{"compound": "unsupported (100) nanosheet comprising 8 cationic layers of t-Hf0.5Zr0.5O2 (P42/nmc)", "system": "indexed on a 3.6 × 3.6 × 5.2 Å cell, Hf and Zr in alternate planes, with 5 H2O taken up on each face per 37 Å² cell", "method": "r2SCAN+rVV10", "remark": "not checked against measurements; it may have no barrier to the lower form; some molecules are loosely bound and turn easily; sensitive to the arrangement of H; only metastable; the k-mesh can miss a band edge", "electron affinity (EA) based on the bulk conduction band edge, averaged over the top and bottom surfaces [eV]": 1.20}
{"compound": "a free-standing (011) film of 8 cation layers cut from polar orthorhombic (Pca21) ZrO2", "system": "polar axis c, with 1 × (3 O replaced by 2 N) on each face per 38 Å² cell", "method": "HSE06 on r2SCAN+rVV10 geometries", "remark": "not checked against measurements; the k-mesh can miss a band edge", "electron affinity (positive polarization face) [eV]": 2.07}
{"compound": "a free-standing (111) film of 3 cation layers cut from polar orthorhombic (Pca21) HfO2", "system": "polar axis c, with 4 × (O replaced by 2 F) on each face per 45 Å² cell", "method": "one-shot HSE06 on r2SCAN+rVV10 orbitals and geometries", "remark": "not checked against measurements; it may have no barrier to the lower form; only metastable; the k-mesh can miss a band edge", "EA (bulk band edge, positive polar face) [eV]": 3.89, "χ (bulk CBM, P⁻ surface) [eV]": 4.53}
{"compound": "free-standing TiO2 in the rutile structure (P42/mnm, (001) slab, thickness = 10 cation layers)", "system": "2×2 cell, with 4 HF taken up on each face per 84 Å² cell", "method": "r2SCAN+rVV10", "remark": "not checked against measurements; sensitive to the arrangement of H; the k-mesh can miss a band edge", "electron affinity (EA) based on the bulk conduction band edge, averaged over the top and bottom surfaces [eV]": 5.30}